Simulation summary

According to hybrid DFT (HSE06), BaMgBiH (P4/nmm) has a ΔHf of -0.8 eV per atom. At the PET-OMat-S (machine-learned potential) level, Fe3In4 (C2/m) shows a ΔHf of 0.1 eV per atom. At the DFT (r2SCAN) level, Au6Cu3Ga2 (P-1) shows a ΔHf of -0.1 eV per atom. According to hybrid DFT (HSE06), Zr5Fe4Rh (P4/mmm) (remark: doubtful: it includes the strain energy of another functional's geometry) has a ΔHf of -0.2 eV per atom. At the MACE-MPA-0 (machine-learned potential) level, Rb2Na2Cu2SbP (Pm) (remark: doubtful) shows a ΔHf of -0.3 eV per atom. At the PET-OMAD-S (machine-learned potential) level, IrCu8 (I4/mmm) shows a ΔHf of 0.0 eV per atom. At the DFT-PBEsol level, KAg3Cl6 (Cmmm) shows a ΔHf of -0.7 eV per atom. According to hybrid DFT (HSE06), MgBeGe2P3Sb (P1) has a ΔHf of -0.2 eV per atom.